Q: What does r²SCAN ΔSCF on r²SCAN+rVV10 geometries give for a surface Ru atom (bonded to 9 Ru, and to N of the adsorbate; 1.2 Å below the adsorbate-free surface's top heavy atom) beside intact adsorbed NH2 on Ru(0001)-(2×2) with 0.25 ML of O in hcp sites (at a coverage of 0.99/nm²)?
A: The BE(Ru 3d5/2) relative to the Fermi edge with single-line experimental calibration is 279.75 eV, the Ru 3d5/2 relative binding energy (substrate line set to zero) is -0.25 eV, the initial-state component of the Ru 3d5/2 binding energy shift with respect to the substrate line is -0.20 eV and the ΔBE_final(Ru 3d5/2) vs. substrate peak is -0.05 eV.

Q: What does PBEsol ΔSCF on r²SCAN+rVV10 geometries give for a surface Ru atom (bonded to 6 Al and 4 Ru, and to O and Mo of the adsorbate; level with the adsorbate-free surface's top heavy atom) beside intact adsorbed MoO2Cl2 on clean RuAl(110) slab (at a coverage of 1.00/nm²) (remark: its lab check passed, but had no case like this; partly dissociated, with a bond stretched by over 18%; its calibration, in a metal, may not carry over; at best metastable, as a reacted form is lower)?
A: The BE(Ru 3d5/2) relative to the Fermi edge with single-line experimental calibration is 279.20 eV.